First-principles data

Calculations on WTiZrTe6 in P312, No. 149 with LDA yield a density of states within about 0.4 eV of the Fermi energy of 0.621 states/eV per atom. With vdW-DF2, we obtain for 4Hb-TaSe2 in P63/mmc (-1.6% uniaxial strain along [11-20]) a density of states within about 0.4 eV of the Fermi energy of 0.575 states/eV per atom. With r²SCAN+D3(BJ), we obtain for Zn2SnCuO4 in Imm2, No. 44 (at 4 GPa) a volume of 13.5 Å^3/atom. With LAK, we obtain for Pt5LuAs in P4/mmm, No. 123 (remark: doubtful: it includes the strain energy of another functional's geometry) a formation enthalpy of -0.81 eV per atom. Calculations on MgBa5 in C2/m, No. 12 with HSE06 yield an incompressibility of 9 GPa. With LDA, we obtain for Ga2PtFe in P4/mmm, No. 123 a net magnetic moment μ of 0.08 μ_B/atom. With r²SCAN, we obtain for VPbAg2O4 in P-6m2, No. 187 a volume of 15.9 Å^3/atom. Calculations on Zn5RuSc in P4/mmm, No. 123 with WC yield a density of states within about 0.2 eV of the Fermi energy of 0.599 states/eV per atom. With LDA, we obtain for ordered Sn0.5Ge0.5Se0.5Te0.5 in R3m, No. 160 (+3% uniaxial strain along [0001], other dimensions held) (remark: doubtful: the k-points may have missed a band edge, or a crossing of bands) a calculated band gap Eg of 0.17 eV. Calculations on Al4GaBAs6 in P3m1, No. 156 with GFN1-xTB (tight binding) yield a GH of 29.20 GPa, a Young's modulus (Voigt–Reuss–Hill average) of 77.51 GPa, a C11 of 115.0 GPa, a C12 of 57.44 GPa, a C13 of 46.41 GPa and a C33 of 142.9 GPa. With r²SCAN, we obtain for NbZrCAs in P-3m1, No. 164 (-1.2% biaxial strain in the (10-10) plane) a cell length c of 24.12 Å, a D_calc of 7.443 g/cm^3, an average nearest-neighbour interatomic distance of 2.382 Å, a shortest Nb–neighbor distance in the first coordination shell of 2.244 Å, a maximum first-shell Nb–neighbour separation r_max of 2.290 Å and a lattice strain perpendicular to the (10-10) planes of 0.979 %. Calculations on Pt4FePd3 in P4/mmm, No. 123 (on the lattice of Mn3FePt4) with OFR2 yield a calculated band gap Eg of 0.00 eV.